Computed values

transition-state theory on rev-vdW-DF2//r²SCAN+rVV10 run on non-crystalline Al2O3 with an areal fluorine density of 7.2 atoms nm⁻², reaction F* + HfCl4 → Cl* + HfFCl3, 10 Pa gas pressure, 1.11 nm² cell (remark: not checked against measurements; one patch of a glass that a learned potential made; other bonds change too; the slab has a lower form) finished: decadic logarithm of the rate constant for release of the gaseous product from the surface in s⁻¹ at 250 °C = 6.0
transition-state theory on r²SCAN+rVV10 run on amorphous Ta2O5 with 4.7 OH per nm², carrying the product of O-H* + RuCpEt(CO)2 → O-Ru(C5H5)(CO)2* + C2H6, reaction Ru(C5H5)(CO)2* + H2 → RuH(C5H5)(CO)2* + H* (with that H on an atom that held the fragment, and then RuC7H6O2 leaves to the gas), 1.27 nm² cell, gas at 10 Pa (remark: not checked against measurements; one patch of a glass that a learned potential made; the slab has a lower form) finished: decadic logarithm of the rate constant for release of the gaseous product from the surface in s⁻¹ at 250 °C = 9.8, log10 of the reactive sticking probability at 250 °C = -13.9
transition-state theory on HSE06-D3(BJ)//r²SCAN+rVV10 run on methylated amorphous SiO2 (a model of SiOCH), with 2.8 Si-CH3 and 1.4 OH per nm², reaction AlH3(NMe3) → AlH3* + NMe3 (AlH3(NMe3) = trihydrido(trimethylamine)aluminium) at a full inhibitor layer of (dimethylamino)trimethylsilane (bound by SiMe3(NMe2) + H* → SiC3H9* + C2H7N; 0.7 per nm²), 1.45 nm² cell, gas at 10 Pa (remark: not checked against measurements; one patch of a glass that a learned potential made; the slab may have a lower form; with estimated vibrations) finished: decadic logarithm of the rate constant for release of the gaseous product from the surface in s⁻¹ at 250 °C = 12.6
transition-state theory on r²SCAN+rVV10 run on amorphous HfO2 surface with 6.7 OH groups per nm² after tetrakis(dimethylamido)molybdenum reacts with O-H* to form O-Mo(NMe2)3* and release dimethylamine, reaction Mo(NMe2)3* + H2 → MoH(NMe2)2* + HNMe2, 10 Pa gas pressure, 1.19 nm² cell (remark: not checked against measurements; one patch of a glass that a learned potential made; the precursor's own reaction is doubtful) finished: decadic logarithm of the rate constant for release of the gaseous product from the surface in s⁻¹ at 250 °C = 10.9, log10 of the reactive sticking probability at 250 °C = -8.6